Simulation summary

Si at the Σ = 9 (114)[1-10] symmetric tilt grain boundary in bcc W, 1.17 at/nm² of solute / DFT (PBEsol) (remark: the same calculation in r2SCAN missed its lab check) / solute segregation energy from its most stable site in bulk W to the most favourable segregation site (negative for exothermic segregation): -1.56 eV